Within r²SCAN+rVV10, CClF3 (Cmc21) is found to have a C11 of 15.9 GPa, a C12 of 1.7 GPa, a C13 of 6.3 GPa, a C22 of 23.0 GPa, a C23 of 5.2 GPa and a C33 of 16.4 GPa.
Within r²SCAN+rVV10, C₂₈H₁₈Cl₆ (P1̄) is found to have a C24 of 1.8 GPa, a C25 of 0.0 GPa, a C26 of -2.2 GPa, a C34 of -2.8 GPa, a C35 of 0.6 GPa and a C36 of 0.8 GPa.
Sr2Ir3ZnGa4 (P-4m2) was studied in r²SCAN, where its C11 equals 151 GPa, its C12 equals 65.3 GPa, its C13 equals 96.7 GPa, its C33 equals 154 GPa, its C44 equals 36.8 GPa and its C66 equals 21.2 GPa.
Within r²SCAN, Sc2Ni2Ge (C2/c) is found to have a C11 of 198 GPa, a C12 of 94.0 GPa, a C13 of 104 GPa, a C22 of 154 GPa, a C23 of 105 GPa and a C33 of 159 GPa.